Computed values

crystal, functional, remark, reaction threshold energy from thermochemistry at 0 K [eV]
the gas-phase ion-pair formation e⁻ + NbPhCl4 → NbCl4⁻ + Ph⁺ + e⁻, r2SCAN-D4//ωB97X-D3(BJ), not checked against measurements, 7.90